DFT results

PBEsol predicts that beta-Si3N4 (P63/m) (-1% biaxial strain in the (10-10) plane) has a conduction-band effective mass of 0.50 mₑ. When Si3N4 (amorphous) is measured, the electron mass is 0.5 m_e (film, approximate value).
SevenNet-0 (machine-learned potential) gives Al4P2AsSb (Pmm2) (+3% uniaxial strain along [001], other dimensions held) a strain energy of 7.180 meV atom⁻¹ and a uniaxial normal stress (compression negative) of 3.241 GPa.